Simulation summary

C3Ge2PbSi4 [R3m]
functional: r2SCAN+rVV10
density: 5.493 g/cm³
mean distance to the nearest neighbour: 2.092 Å
lattice constant a: 3.157 Å
lattice constant c: 52.62 Å
mean distance from the Pb site to its first shell of neighbours: 2.399 Å